DFT (PBEsol) gives Ba2CsAsBr2 (P-6m2) (+0.75% biaxial strain in the (0001) plane) a V/N of 40.2 Å^3/atom.

MACE-MPA-0 (machine-learned potential) gives WC-type NbN (on the lattice of WN) (remark: without LO-TO splitting) a highest-frequency Γ mode without LO–TO splitting of 676 cm⁻¹.